According to r²SCAN, C2PS2U5 (R-3m) (remark: the magnetic order is undecided) has a max. atomic moment of 2.19 Bohr magnetons, a μ_0M_s of 0.67 T, a magnitude of the spin polarisation of the Fermi-level density of states of 32 % and an energy by which FM order is favored over the best competing order of 0.0 meV per magnetic atom.